Calculated properties

1. (111) face of bare copper, ordered monolayer of the carboxylic acid C12H22O2 (R-COOH → RCOO* + ½ H2, R = undec-10-enyl), 5.21 molecules per nm², 2 per cell: rev-vdW-DF2 (remark: this kind of calculation missed its lab check; such tilts were far too large) average chain tilt angle with respect to the surface normal 25.5 °